{"compound": "(0001) face of beta-Si3N4 bearing 6.0 chlorine atoms and 6.0 NH groups per square nanometer", "system": "etch step (*N)2(*NH)SiCl + HF(g) + H2O(g) → (*N)2(*NH)SiF + HCl(g) + H2O(g) (HF replacing Cl, with H2O as the proton's relay), 1.50 nm² cell", "method": "r2SCAN+rVV10", "Si-F distance at the transition state (a bond that the reaction forms) [Å]": 1.79, "O-H distance at the transition state (a bond that the reaction forms) [Å]": 1.06, "Cl-H distance at the transition state (a bond that the reaction forms) [Å]": 2.03, "F-H distance at the transition state (a bond that the reaction breaks) [Å]": 1.37, "O-H distance at the transition state (a bond that the reaction breaks) [Å]": 1.01, "Si-Cl distance at the transition state (a bond that the reaction breaks) [Å]": 2.54}
{"compound": "amorphous SiO2 with 4.1 × 10¹⁴ F atoms/cm²", "system": "etch step (*O)3SiF + ClF3(g) → (*O)2SiF2 + *OClF2 (ClF3 breaking the Si-O back bond), at the Si that starts bonded to F at 1.56, O at 1.61, O at 1.62 and O at 1.64 Å, whose 1.64 Å bond breaks, 1.45 nm² cell", "method": "r2SCAN+rVV10", "remark": "one patch of a glass that a learned potential made; one site of one small amorphous model; the surface is metastable, as it has a lower form", "Si-F distance at the transition state (a bond that the reaction forms) [Å]": 1.69, "O-Cl distance at the transition state (a bond that the reaction forms) [Å]": 2.04, "F-Cl distance at the transition state (a bond that the reaction breaks) [Å]": 2.15, "Si-O distance at the transition state (a bond that the reaction breaks) [Å]": 1.94}
{"compound": "a-Si2N2O slab carrying 1.7 NH2, 3.4 OH and 3.4 NH per nm² of surface", "system": "etch step (*NH)2(*O)Si(OH) + HF(g) + HF(g) → (*NH)2SiF(OH) + *OH + HF(g) (HF breaking the Si-O back bond, with a second HF as the proton's relay), at the Si that starts bonded to O at 1.62, O at 1.66, N at 1.70 and N at 1.73 Å, whose 1.66 Å bond breaks, 1.18 nm² cell", "method": "r2SCAN+rVV10", "remark": "one patch of a glass that a learned potential made; one site of one small amorphous model; the surface is metastable, as it has a lower form", "Si-F distance at the transition state (a bond that the reaction forms) [Å]": 2.06, "F-H distance at the transition state (a bond that the reaction forms) [Å]": 1.10, "O-H distance at the transition state (a bond that the reaction forms) [Å]": 1.01, "F-H distance at the transition state (a bond that the reaction breaks, shorter of two) [Å]": 1.17, "F-H distance at the transition state (a bond that the reaction breaks, longer of two) [Å]": 1.67, "Si-O distance at the transition state (a bond that the reaction breaks) [Å]": 1.94}
{"compound": "fluorine-terminated silicon (110) with one Si-F bond per top-layer atom", "system": "etch step (*Si)(*SiF)SiF2 + F2(g) → (*Si)SiF3 + *SiF2 (F2 breaking the Si-Si chain bond; once the site has reacted with 1 F2), 1.25 nm² cell", "method": "r2SCAN+rVV10", "Si-F distance at the transition state (a bond that the reaction forms, shorter of two) [Å]": 2.85, "Si-F distance at the transition state (a bond that the reaction forms, longer of two) [Å]": 3.54, "F-F distance at the transition state (a bond that the reaction breaks) [Å]": 1.45, "Si-Si distance at the transition state (a bond that the reaction breaks) [Å]": 2.38}